Simulation summary

cristobalite-like GeSe₂ (space group I4̄2d, #122), interstitial B atom
functional: G0W0 from r2SCAN + r2SCAN+rVV10 relaxation energies
remark: a lower state may be missing; the guest may have taken a host atom's site; not converged with the cell's size; not checked against measurements
transition level above valence band (+2/+1): 0.48 eV
transition level above valence band (+1/0): 1.20 eV

amorphous InGaZnO4 of low density (4.75 g/cm³), O atom (bonded to 1 Ga and 2 Zn; 3.74 Å from the defect) at an O vacancy holding one H (charge +1; as H on metal; the missing O was bonded to 3 In; nearest metals In at 1.9 Å, In at 2.1 Å, In at 2.1 Å, Zn at 3.2 Å and Zn at 3.4 Å)
functional: LAK on r2SCAN geometries
remark: such values missed their lab check; a learned potential made the glass
quadrupole coupling C_Q of ¹⁷O: 4.30 MHz